YAG (Y3Al5O12) in Ia-3d, Zr on Al's site, site 16a at 0 0 0 by r²SCAN with HSE06 band edges (remark: further charges may be stable) -> number of singly occupied orbitals in the +1 charge state 0.00, number of singly occupied orbitals in the 0 charge state 1